| compound | space group | theory | calculated smallest direct gap [eV] |
|---|---|---|---|
| spinel CdAl2O4 | Fd-3m | LDA | 2.705 |